Calculations on TaTi2Se6 (space group C2/m) (on the lattice of TaSn2Se6) with DFT (PBEsol) yield a calculated band gap of 0.00 eV.
Calculations on tetragonal Ba₃NdZn₄ (space group P4/mmm, #123) with SevenNet-0 (machine-learned potential) yield a shear modulus (Hill average) of 10.61 GPa, a Young's modulus (Hill average) of 27.72 GPa, an elastic constant C11 of 36.41 GPa, an elastic constant C12 of 18.27 GPa, an elastic constant C13 of 17.33 GPa and an elastic constant C33 of 36.51 GPa.
Calculations on YCr2AlO6 (space group R3) with DFT (PBEsol) yield a bulk modulus of 202 GPa.
With HSEsol, we obtain for Nb4Ru4CN3 (space group Amm2) a density of states within about 0.4 eV of the Fermi level of 0.359 states/eV per atom.
Calculations on tetragonal Al₆MgSc (space group P4/mmm, #123) with MS-B86bl yield a volume of 17.7 Å³/atom.
With DFT (PBEsol), we obtain for LaPt4In (space group Cmmm) a density of states within about 0.2 eV of the Fermi level of 0.392 states/eV per atom.
Calculations on orthorhombic C₆H₁₃ClN₂ (space group Cmc2₁, #36) (3 GPa) with HSE06+D3(BJ) (remark: doubtful) yield a hole mass (harmonic mean over directions) of 5.226 m_e.
Calculations on O (space group P42/mnm) (at 1.5 GPa) with rVV10 (remark: doubtful: two programs disagree under rVV10) yield a volume of 14.5 Å³/atom.